Simulation summary

RPBE run on C_i at the 52.2° Σ75 (3 4̄ 0)/(2 1̄1 10) asymmetric GB in NiAl (CsCl type), site ranked 14 of 108 from the most stable by a learned potential, 0.81 solute atoms per nm² (remark: not checked against measurements; may depend on the cell's size) finished: segregation energy (segregated site minus most favorable site in bulk NiAl) = -1.34 eV